Computed values

barium-doped HfO₂ in the polar Pca2_1 phase, Ba on 3.12% of cation sites with compensating V_O on 1.56% of O sites, (111) film at +3% biaxial strain, one quasi-random Hf31BaO63 cell, lowest unconstrained path found for polarization reversal in 32 formula units by r2SCAN+rVV10 (remark: not checked against measurements; the path passes a structure below both polar states) => energy barrier for polarization reversal 21.6 meV per formula unit
polar orthorhombic (space group No. 29) HfO₂ co-substituted with Y (6.25% of cation sites) and Sc (6.25% of cation sites) plus compensating O-site vacancies (3.12% of O sites), stress-free, one quasi-random Hf28Y2Sc2O62 cell, uniform polarization reversal through the tetragonal structure by PBEsol (remark: not checked against measurements) => energy barrier for polarization reversal 41.5 meV per formula unit, ΔE(reversed − initial), same dopant site occupancy 16.6 meV per formula unit, P_s along c (ΔP/2) 45.4 μC cm⁻²